Simulation summary

* pristine Cu(100), ordered monolayer of the carboxylic acid C3H6O2 (R-COOH → RCOO* + ½ H2, R = ethyl), 4.51 molecules/nm², 2 per cell: optB88-vdW on rev-vdW-DF2 geometries (remark: not checked against measurements) SAM formation energy per molecule vs the unfunctionalized surface and gas-phase precursor (negative if exothermic) -1.24 eV